(101)-oriented alpha-cristobalite SiO2 with 4.9 Q3 Si-OH surface sites per nm², band of the Si-O stretch of O bonded to La and Si (mixed with the antisymmetric Si-O stretch of O bonded to La and two Si; one mode per cell) at the reacting site before the step La-O-H* + Hf(NMe2)4 → La-O-Hf(NMe2)3* + HNMe2 (earlier: LaCp3 binds at O-H and loses Cp as CpH, then H2O replaces the grafted group's Cp with OH, releasing CpH (twice)), 1.6 nm² per periodic cell by rev-vdW-DF2 (remark: such values missed their lab check in r2SCAN+rVV10; other bonds also changed, which the equation doesn't show) → harmonic normal-mode frequency 986 cm^-1